r2SCAN+rVV10 gives a rearranged form of fluorinated hexagonal La2O3(0001), with F, after adsorbing 6.7 HF per nm² (1.20 nm² cell) (remark: a rebuilt layer, which a real surface needn't reach; from a provisional projection) an average ICOHP of the H-O bonds for added H coordinated to 1 O of -9.36 eV and an avg. H-O bond order from ICOBI, added H on 1 O of 0.80.

r2SCAN+rVV10 predicts that a rearranged form of fluorinated α-Al2O3(1-102), with terminal F and bridging F, after adsorbing 1.6 HF per nm² (A = 1.22 nm² per surface cell) (remark: a rebuilt layer, which a real surface needn't reach; from a provisional projection) has an average ICOHP of the H-O bonds for added H coordinated to 1 O of -9.42 eV and an avg. H-O bond order from ICOBI, added H on 1 O of 0.78.